DFT results

crystal & space group & functional & mean nearest-neighbour (NN) distance of oxygen for a coordination number of 3 [angstrom] & mean nearest-neighbour (NN) distance of sulfur for a coordination number of 3 [angstrom] \\
\hline
HfZr₂TiS₆O₂ & C2, #5 & hybrid DFT (HSE06) & 2.316 & 2.516 \\
TiPtS₃O & Cm, #8 & DFT (r2SCAN) & 2.079 & 2.416 \\